Calculated properties

| Compound | Symmetry | System | Theory | Remark | Result |
|---|---|---|---|---|---|
| zinc-blende ZnSe | F-43m | Si on Zn's site, charge +2, no free-carrier scattering, 1e20 defects/cm³ | PBEsol (partly with r2SCAN force constants) + T-matrix and Boltzmann transport | the same calculation in r2SCAN missed its lab check on dopants that give free carriers; the defect's scattering is probably a little low | lattice thermal conductivity κL at 300 K including only the force-constant perturbation of the defect 14.6 W/m-K |
| zinc-blende GeSi | F-43m | Na on Si's site, ordered model, neutral, 1 unpaired electron | HSE06 (partly with r2SCAN force constants) + T-matrix and Boltzmann transport | the same calculation in r2SCAN missed its lab check; leaves out scattering by the defect's spin or reorientation; may not be converged in the phonon mesh; the change in the bonds probably reaches beyond the atoms calculated; rough, as its spin state depends on the k-points; the real, disordered material conducts heat much less well; rough, as an atom is too loosely held to be harmonic | kL (300 K, defect conc. 1e17 cm⁻³) 132 W/m-K; 300 K lattice thermal conductivity at a defect density of 1E18 cm-3 124 W/m-K; κL at 300 K with 1 × 10¹⁹ defects/cm³ 88.0 W/m-K; κ_latt(300 K) at a defect concentration of 1×10²⁰ cm⁻³ 29.9 W/m-K |
| corundum-type Ga2O3 | - | point defect Al(i), [defect] = 1×10²⁰ cm⁻³, q = +3, ignoring scattering from mobile carriers | r2SCAN + T-matrix and Boltzmann transport | this method missed its lab check on dopants that give free carriers; the defect's scattering is probably a little low | κL (⊥ c, 300 K) 11.8 W/m-K; lattice thermal conductivity along the c axis at 300 K 12.8 W/m-K |
| cubic ZnTe | F-43m | point defect Al(Zn), [defect] = 1×10²⁰ cm⁻³, q = +1, ignoring scattering from mobile carriers | HSE06 (partly with r2SCAN force constants) + T-matrix and Boltzmann transport | the same calculation in r2SCAN missed its lab check on dopants that give free carriers; the defect's scattering is probably a little low | lattice thermal conductivity κL at 300 K including only the force-constant perturbation of the defect 16.9 W/m-K |
| 4H-SiC | P63mc | point defect Ca(C), Ca_C(h) in 4H, charge state +3, 1 unpaired e⁻, off-center relaxation, phonon scattering by free carriers omitted, N = 1×10^20 cm^-3, orientationally averaged | HSE06 (partly with r2SCAN force constants) + T-matrix and Boltzmann transport | the same calculation in r2SCAN missed its lab check on dopants that give free carriers; the defect's scattering is probably a little low; leaves out scattering by the defect's spin or reorientation; may not be converged in the phonon mesh; rough, as its electronic state depends on the k-points | lattice contribution to thermal conductivity at 300 K including boundary scattering with Lb = 20 nm 21.7 W/m-K; lattice contribution to thermal conductivity at 300 K including boundary scattering with Lb = 100 nm 41.3 W/m-K; lattice contribution to thermal conductivity at 300 K including boundary scattering with Lb = 1000 nm 63.3 W/m-K |
| cassiterite (SnO2) | - | point defect Al(Sn), neutral spin-1/2 center, direction-averaged | PBEsol (partly with r2SCAN force constants) + T-matrix and Boltzmann transport | the same calculation in r2SCAN missed its lab check; leaves out scattering by the defect's spin or reorientation; sensitive to a small gap between the defect's levels | kL (300 K, defect conc. 1e17 cm⁻³) 38.3 W/m-K; 300 K lattice thermal conductivity at a defect density of 1E18 cm-3 38.2 W/m-K; κL at 300 K with 1 × 10¹⁹ defects/cm³ 36.5 W/m-K; κ_latt(300 K) at a defect concentration of 1×10²⁰ cm⁻³ 27.0 W/m-K; kL (300 K, defect conc. 1e21 cm⁻³) 11.8 W/m-K |
| ZnInGaO4 | R3m | Sc on Ga's site, ordered model, neutral, 1e20 defects/cm³ | r2SCAN + T-matrix and Boltzmann transport | this method missed its lab check; the real, disordered material conducts heat much less well | lattice thermal conductivity along the c axis at 300 K 17.0 W/m-K |